{"formula": "BiInO3", "sg": "Pnma", "case": "Ti substituting for In, 1 in 8", "xc": "HSE", "a [Å]": 6.006, "lattice parameter b [Å]": 8.071, "cell parameter along the c axis [Å]": 5.570, "⟨d_NN⟩ (dopant site, 6-fold coordination) [Å]": 2.097, "relative variation of the volume per atom [%]": -1.228}
{"formula": "Ga2Te2BrI", "sg": "Cm", "case": "neutral I on the Br site, 36-site supercell, all Δμ = 0 relative to the elemental phases", "xc": "r2SCAN+D4", "defect formation energy [eV]": 0.41}
{"formula": "MgCa3O4", "sg": "P4/mmm", "case": "neutral O vacancy (next to 2 Ca and 4 Mg), 32-site supercell, all Δμ = 0 relative to the elemental phases", "xc": "TM", "remark": "doubtful: it includes the strain energy of another functional's geometry", "defect formation energy [eV]": 6.01}
{"formula": "Ni4Pt4Fe5", "sg": "P-1", "xc": "HSE12s", "near-Fermi-level density of states (DOS, window half-width ≈ 0.4 eV) [states/eV per atom]": 0.291, "degree of spin polarisation around E_F [%]": -25.84, "maximum site-projected spin moment [μB]": 3.650}
{"formula": "BaGa2O4", "sg": "P6322", "xc": "r²SCAN", "average electron effective mass [m_e]": 0.38}
{"formula": "Ag2S3", "sg": "Fdd2", "xc": "r2SCAN+D4", "V/N [A^3/atom]": 22.6}
{"formula": "TiRuPtAl", "sg": "P4mm", "case": "(110) surface, 4.4 Å film", "xc": "r²SCAN", "E_surf [J/m2]": 1.82}
{"formula": "NbTa2CN2", "sg": "Cm", "case": "neutral C vacancy (next to 6 Ta), supercell size: 36 atoms", "xc": "r²SCAN", "mean outward relaxation of the nearest neighbours around the defect [Å]": 0.035, "maximum host-atom displacement [Å]": 0.047}
{"formula": "SrMg2Ag4", "sg": "I4/mmm", "case": "(100) surface, 3.6 Å film", "xc": "r²SCAN", "average nearest-neighbor distance [Å]": 2.844, "geometric slab thickness excluding atomic radii [Å]": 2.715, "shortest interatomic distance [Å]": 2.715}
{"formula": "SiC", "sg": "Cm", "case": "B substituting for C (site 3 of 7), 7.14% B", "xc": "r²SCAN", "near-Fermi-level density of states (DOS, window half-width ≈ 0.4 eV) [states/eV per atom]": 0.034}
{"formula": "FrYO2", "sg": "P63/mmc", "case": "S substituting for O, 1 in 16", "xc": "GGA-PBEsol", "substitution energy E_sub [eV]": 2.07}
{"formula": "Sn2Te5(100) surface", "sg": "C2/m", "case": "17.5 Å thick film", "xc": "HISS", "electron affinity (EA) [eV]": 3.76}
{"formula": "Pd7PtGe4Si4", "sg": "Cm", "case": "close pair", "xc": "r²SCAN", "near-Fermi-level density of states (DOS, window half-width ≈ 0.4 eV) [states/eV per atom]": 0.248, "pair binding energy (negative = bound) [eV]": -0.065}
{"formula": "Al2CuSe4", "sg": "P-42m", "case": "neutral Se vacancy, supercell size: 28 atoms", "xc": "r²SCAN", "mean outward relaxation of the nearest neighbours around the defect [Å]": 0.670, "maximum host-atom displacement [Å]": 0.748}
{"formula": "OsSbTe", "sg": "P2_1/c", "case": "Ru substitutional on Os, substitution level 1/16", "xc": "PET-MAD-S 1.6 (machine-learned potential)", "substitution energy E_sub [eV]": -0.71}
{"formula": "Sc2Se", "sg": "P-3m1", "xc": "HISS", "near-Fermi-level density of states (DOS, window half-width ≈ 0.4 eV) [states/eV per atom]": 0.820}
{"formula": "Hf2CSe", "sg": "P63/mmc", "xc": "GGA-PBEsol", "C33 [GPa]": 330.1, "C44 [GPa]": 148.1, "ν_VRH": 0.211, "polycrystalline longitudinal elastic wave velocity v_l [km/s]": 5.310, "polycrystalline shear wave velocity [km/s]": 3.212, "elastic-constant Debye temperature T_D [K]": 424.4}
{"formula": "AuPd14Nb", "sg": "P4/mmm", "case": "neutral Pd vacancy (site 2 of 5), supercell size: 32 atoms", "xc": "r²SCAN", "near-Fermi-level density of states (DOS, window half-width ≈ 0.4 eV) [states/eV per atom]": 1.044}
{"formula": "Mg7PTe8", "sg": "Cm", "case": "pair in the far arrangement", "xc": "PBEsol+SOC", "remark": "doubtful: it includes the strain energy of another functional's geometry", "pair binding energy (negative = bound) [eV]": -0.297}
{"formula": "HfZrS2Se2", "case": "F substituting for S (next to 2 Hf and 1 Zr) in a sheet, 1 in 12", "xc": "GGA-PBEsol", "substitution energy E_sub [eV]": -2.02}
{"formula": "Sn2Rh", "sg": "I4/mcm", "xc": "N12", "near-Fermi-level density of states (DOS, window half-width ≈ 0.4 eV) [states/eV per atom]": 0.384}
{"formula": "Sc6GeS5", "sg": "C2/m", "case": "Se substitutional on S (site 3 of 3), substitution level 1/20", "xc": "BEEF-vdW", "near-Fermi-level density of states (DOS, window half-width ≈ 0.4 eV) [states/eV per atom]": 0.481}
{"formula": "ZnCu7", "sg": "Fm-3m", "case": "Au substitutional on Zn, substitution level 1/4", "xc": "BLYP", "near-Fermi-level density of states (DOS, window half-width ≈ 0.4 eV) [states/eV per atom]": 0.283}
{"formula": "Sn2Pb3S5(100) surface", "sg": "C2/m", "case": "10.6 Å thick film", "xc": "GGA-PBEsol", "IP [eV]": 4.95}
{"formula": "BaSnF6", "sg": "Fm-3m", "case": "neutral Ba vacancy, 32-atom cell", "xc": "r²SCAN", "net spin magnetization integrated over the cell [μB]": 2, "maximum site-projected spin moment [μB]": 0.231}
{"formula": "Y2MgCa", "sg": "P4mm", "xc": "optB86b-vdW", "near-Fermi-level density of states (DOS, window half-width ≈ 0.4 eV) [states/eV per atom]": 1.346}
{"formula": "Fe3Pt2", "sg": "I4/mmm", "case": "(001) surface, 9.2 Å film", "xc": "TM", "total magnetic moment per atom [μB per atom]": 2.01}
{"formula": "Zn6Au6Ca", "sg": "P6/mmm", "case": "neutral Zn on the Au site (14-fold site), 39-site supercell, all Δμ = 0 relative to the elemental phases", "xc": "PET-MAD-S 1.6 (machine-learned potential)", "defect formation energy [eV]": 0.41}
{"formula": "AlSr", "case": "(11-20) thin film, thickness ≈ 9 Å, Ga substituted for the outermost Al", "xc": "optB88-vdW", "near-Fermi-level density of states (DOS, window half-width ≈ 0.2 eV) [states/eV per atom]": 1.005}
{"formula": "TlLi2ICl2", "sg": "I-42m", "xc": "MACE-MPA-0 (machine-learned potential)", "ΔE_f [eV/atom]": -1.47}
{"formula": "Ru2Al2Ni", "sg": "P4/m", "xc": "LDA", "near-Fermi-level density of states (DOS, window half-width ≈ 0.4 eV) [states/eV per atom]": 0.682}
{"formula": "ZnNi2Sc", "sg": "P4/mmm", "xc": "LDA", "remark": "doubtful: it includes the strain energy of another functional's geometry", "ΔE_f [eV/atom]": -0.40}